Calculated properties

Q: What does r²SCAN give for Y4Ni3Ge12 in Pmm2?
A: The shortest Ni–Ge bond length is 2.27 Å, the shortest Ge–Ge distance is 2.46 Å and the shortest Y–Ge bond length is 3.01 Å.

Q: What does r²SCAN give for Na3Ce2NpN6 in C2/m?
A: The shortest Np–N bond length is 2.12 Å, the shortest Ce–N bond length is 2.37 Å and the shortest Na–N bond length is 2.58 Å.

Task: estimate the r²SCAN+U+rVV10 result for V(C4O4)F·2H2O in P2_1/c.
Answer: shortest H–O bond length 0.99 Å, shortest C–O bond length 1.25 Å and shortest V–F bond length 1.93 Å

Q: What does r²SCAN give for Rb3K4O4 in Amm2?
A: The shortest K–O bond length is 2.61 Å and the shortest Rb–O bond length is 2.71 Å.

Task: estimate the r²SCAN+rVV10 result for BaPtBi3 in Pmn21.
Answer: shortest Pt–Bi bond length 2.70 Å and shortest Ba–Pt bond length 3.40 Å

Q: What does r²SCAN give for CrMnFe2 in F-43m?
A: The shortest Cr–Fe bond length is 2.52 Å, the shortest Cr–Mn bond length is 2.52 Å and the shortest Mn–Fe bond length is 2.52 Å.

Q: What does r²SCAN give for CaCu4ZnGa2 in R-3m?
A: The shortest Cu–Zn bond length is 2.35 Å, the shortest Cu–Ga bond length is 2.41 Å and the shortest Ca–Cu bond length is 3.06 Å.

Q: What does r²SCAN+U give for Li4GaCr3O8 in P2/m?
A: The shortest Ga–O bond length is 1.99 Å, the shortest Cr–O bond length is 2.00 Å and the shortest Li–O bond length is 2.12 Å.

Q: What does r²SCAN give for TlSbB2O6 in Cc?
A: The shortest B–O bond length is 1.35 Å, the shortest Sb–O bond length is 1.95 Å and the shortest Tl–O bond length is 2.74 Å.

Q: What does r²SCAN give for zirconium tetrafluoride (ZrF4) in I4_1/amd?
A: The shortest Zr–F bond length is 2.06 Å.

Task: estimate the r²SCAN result for K2PtNp3O12 in R-3m.
Answer: shortest Pt–O bond length 1.98 Å, shortest Np–O bond length 1.99 Å and shortest K–O bond length 3.14 Å

Q: What does r²SCAN give for TiMoN in P4/nmm?
A: The shortest Ti–N bond length is 2.06 Å and the shortest Mo–N bond length is 2.11 Å.